| Crystal | System | Method | Remark | Smallest-magnitude principal value of the ¹⁷⁷Hf hyperfine tensor [MHz] | Principal component of A(¹⁷⁷Hf) with the second-largest magnitude [MHz] | ¹⁷⁷Hf HFC principal value Aii (greatest in magnitude) [MHz] |
|---|---|---|---|---|---|---|
| monoclinic HfO2 | V_O–S_O complex, charge +1, spin 1/2, on the O site with 3 Hf at a mean 2.08 Å and the O site with 3 Hf at a mean 2.08 Å, about C1 symmetry, nucleus: Hf with 6 O at 2.03 to 2.28 Å and 1 S at 2.50 Å, 5.95 Å from the atom with the most spin | HSE06 | hardly checked against measurements for such a metal; the orbital term is left out, and may be large; the isotropic part lacks core polarization | 42.5 | 42.9 | 50.4 |